Computed values

- VTi2WO8 (Pm): r2SCAN meta-GGA (remark: doubtful: it includes the strain energy of another functional's geometry) ΔE_f -2.85 eV per atom
- SnLu2SrO6 (R32): MACE-MPA-0 (machine-learned potential) ΔE_f -2.84 eV per atom
- GaB3As4 (P3m1): MACE-MPA-0 (machine-learned potential) ΔE_f 0.07 eV per atom
- WZr2 (Cmmm): DFT-LDA ΔE_f 0.12 eV per atom
- PbZrSr2O6 (P4mm): DFT (PBE) (remark: doubtful: it includes the strain energy of another functional's geometry) ΔE_f -2.43 eV per atom
- ordered HfSSe0.5Te0.5 (P3m1): DFT (PBE) (remark: doubtful: it includes the strain energy of another functional's geometry) ΔE_f -1.23 eV per atom
- Cd2SnSe2Te (P3m1): rev-vdW-DF2 ΔE_f -0.42 eV per atom
- AsVSe4 (P-6m2): PBE+D3(BJ) ΔE_f -0.25 eV per atom